Compound	Symmetry	Method	r2SCAN-BTE κ_l ∥ a at 300 K [W/(m·K)]	r2SCAN lattice thermal conductivity κ_L in the b direction at 300 K from the phonon Boltzmann equation [W/(m·K)]	c-axis κ_lat at 300 K from first-principles Boltzmann transport (r²SCAN) [W/(m·K)]	Phonon mean free path at 50% cumulative lattice thermal conductivity at 300 K (BTE, r2SCAN) [nm]	Mean κ_lat at 300 K with no phonon–isotope scattering (r2SCAN phonon BTE) [W/(m·K)]	4ph scattering rate Γ_4ph normalised by the total rate for heat-carrying modes at 300 K (BTE with r2SCAN force constants) [%]
HfSi2O6	C2/c	r2SCAN meta-GGA	9.60	9.76	13.61	50.4	10.79	11.4
LaGeSbO6	P312, #149	r2SCAN meta-GGA	10.05	10.05	7.56	30.2	9.28	4.0
ZnGa2GeN4	I-42m, #121	r2SCAN meta-GGA	84.78	84.78	88.79	332.3	95.47	3.2
Mg4Te3Se	P-4m2	r2SCAN+rVV10	10.68	10.68	8.45	90.8	10.41	17.0